Crystal, Symmetry, Case, Method, Remark, Result
V2N, P-31m, "B trapped at a vacancy of N, the lowest of the inequivalent N sites, B next to 6 V", r²SCAN+rVV10 on rescaled r²SCAN geometries, "not checked against measurements; the lowest interstitial has a host atom off its site, which may take a high barrier to reach; in the undisturbed crystal it would dissolve less, bind to vacancies more strongly and perhaps move faster", "ZPE-uncorrected E_bind(B_i–vacancy) with attraction taken as positive 2.10 eV; Eb(B–vacancy) for interstitial B (positive = bound, incl. r²SCAN ZPE) 2.10 eV"
NTa2, "P-31m, trigonal", "bound B–vacancy pair, with the vacancy on the Ta site,, B with 5 Ta and 2 N neighbors", r2SCAN, "not checked against measurements; the lowest interstitial has a host atom off its site, which may take a high barrier to reach; in the undisturbed crystal it would dissolve less, bind to vacancies more strongly and perhaps move faster; a site further from the vacancy may bind it more", ZPE-uncorrected E_bind(B_i–vacancy) with attraction taken as positive 0.00 eV; vacancy trapping energy of interstitial boron with zero-point correction (positive when trapping is favorable) 0.02 eV
Zr, "P63/mmc, hexagonal", "B at a vacancy trap site, B adjacent to 6 Zr", PBEsol on rescaled r²SCAN geometries, not checked against measurements; a site further from the vacancy may bind it more, "ZPE-uncorrected E_bind(B_i–vacancy) with attraction taken as positive -0.05 eV; Eb(B–vacancy) for interstitial B (positive = bound, incl. r²SCAN ZPE) -0.05 eV"